Calculated properties

[HSE] NaCrVCl6 in P-31c: calculated direct band gap = 1.97 eV
[r²SCAN] KGaP4O12 in C2/m: average Bader volume per K atom = 20.5 Å^3, average Bader volume per Ga atom = 6.6 Å^3, average Bader volume per P atom = 2.8 Å^3, average Bader volume per O atom = 16.4 Å^3
[r2SCAN+U] W4MgSr6O18 in P1, no. 1: E_form = -2.77 eV atom⁻¹
[r²SCAN] VB in Pnma: Fermi-level density of states = 0.24 per eV per atom